Simulation summary

| Compound | Symmetry | Method | Result |
|---|---|---|---|
| silver carbonate (Ag2CO3) | P21/m | r²SCAN | calculated smallest direct gap 1.54 eV |
| PbSc2O4 | Pmmn | HSE06 | calculated smallest direct gap 3.13 eV |
| AuNa5As2 | R-3m | r²SCAN | calculated smallest direct gap 1.25 eV; calculated energy gap including spin-orbit interaction 0.56 eV |
| BaTe2O7 | Imma | r²SCAN | calculated smallest direct gap 1.71 eV |
| SnMn3K2As4 | Cm | HSE06 | calculated smallest direct gap 0.73 eV |
| Na2FeO3 | Cmc21 | r²SCAN | calculated smallest direct gap 0.90 eV |
| AuNa2RbO2 | Pnnm | r2SCANh | calculated smallest direct gap 3.33 eV; crystal density 5.34 g cm⁻³; ΔE vs. competing phases -19 meV per atom |
| GeP2 | Cmc21 | r²SCAN | calculated smallest direct gap 1.66 eV |
| CsLi3ICl3 | P-62c | PBE | calculated smallest direct gap 4.27 eV |
| U2CaN4 | P4/mmm | r²SCAN | calculated smallest direct gap 0.16 eV |
| Ag2NaKO4 | Pmmn | HSE06 | calculated smallest direct gap 2.83 eV |
| Rb2LiCrF5 | I4/mmm | r2SCAN+U+rVV10 | calculated smallest direct gap 2.72 eV |
| SnHfSr2N4 | R-3m | HSE06 | calculated smallest direct gap 2.56 eV |
| CuLi3Se2 | Ibam | HSE06 | calculated smallest direct gap 3.15 eV |
| AlLaAg2S4 | I-42m | r²SCAN | calculated smallest direct gap 1.05 eV |
| ZnNaP | P4/nmm | HSEsol | calculated smallest direct gap 1.67 eV; crystal density 3.59 g cm⁻³; ΔE vs. competing phases -94 meV per atom |